Calculated properties

WSiO5 [Pna21]; DFT-r2SCAN; density 4.84 g cm⁻³; energy above the convex hull of competing phases 53 meV/atom; E_coh per atom 6.40 eV/atom
orthorhombic TiRu₂OsAl₂ [Pmma]; DFT-r2SCAN; density 9.95 g cm⁻³; energy above the convex hull of competing phases 9 meV/atom; E_coh per atom 6.17 eV/atom; Fermi-level density of states 0.69 per eV per atom
Tl15Sr16AuBr32Cl16 [P2]; r2SCAN+rVV10; density 4.89 g cm⁻³; energy above the convex hull of competing phases 67 meV/atom; E_coh per atom 3.66 eV/atom
cubic Na₆O(SeO₄)₂ [Fm3̄m]; DFT-r2SCAN; density 3.03 g cm⁻³; energy above the convex hull of competing phases 18 meV/atom; E_coh per atom 3.65 eV/atom
BiInTe2 [R-3m]; r2SCAN+rVV10; density 7.30 g cm⁻³; E_coh per atom 2.82 eV/atom; Fermi-level density of states 0.025 per eV per atom
FeNi3Pt2 [Cmmm]; DFT-r2SCAN; density 13.73 g cm⁻³; energy above the convex hull of competing phases 4 meV/atom; E_coh per atom 5.21 eV/atom; Fermi-level density of states 0.56 per eV per atom
Li4Ca3Si2N6 [C2/m]; DFT-r2SCAN; density 2.86 g cm⁻³; E_coh per atom 4.53 eV/atom
Be4TeO7 [P63mc]; DFT-r2SCAN; density 4.20 g cm⁻³; energy above the convex hull of competing phases -65 meV/atom; E_coh per atom 5.47 eV/atom [lab value: Be4TeO7 (cubic, F-43m): density 4.2 g/cm³ (powder, measured density)]
trigonal CsPd₁₂Ag₃S₂ [P3̄]; DFT-r2SCAN; density 8.82 g cm⁻³; E_coh per atom 3.76 eV/atom; Fermi-level density of states 0.781 per eV per atom
orthorhombic ZnTcO₃F₃ [Pmn2₁]; DFT-r2SCAN; density 3.86 g cm⁻³; energy above the convex hull of competing phases 25 meV/atom; E_coh per atom 4.30 eV/atom
orthorhombic SrSnO₃ [Pnma]; DFT-r2SCAN; density 6.37 g cm⁻³; energy above the convex hull of competing phases -39 meV/atom; E_coh per atom 5.20 eV/atom [lab value: density 6.434 g/cm³ (perovskite, from unit-cell volume)]
monoclinic Na₂SrIn₂O₅ [C2/m]; DFT-r2SCAN; density 5.51 g cm⁻³; E_coh per atom 4.35 eV/atom